{"formula": "amorphous In-Ga oxide (In:Ga = 1:5)", "case": "Ga atom (bonded to 4 O at 1.77 to 1.86 Å), defect-free, quenched sample 6", "xc": "r2SCAN with semicore states", "remark": "such values missed their lab check; a learned potential made the glass", "quadrupole coupling C_Q of ⁷¹Ga [MHz]": -16.3}